Simulation summary

Q: What does r2SCAN+U give for NiCo(TeO3)2 in C2?
A: The rms displacement at 298 K (Te, a) is 0.087 Å, the rms displacement at 298 K (Te, b) is 0.093 Å, the rms displacement at 298 K (Te, c) is 0.103 Å, the rms displacement at 298 K (O, a) is 0.106 Å, the rms displacement at 298 K (O, b) is 0.118 Å and the rms displacement at 298 K (O, c) is 0.115 Å.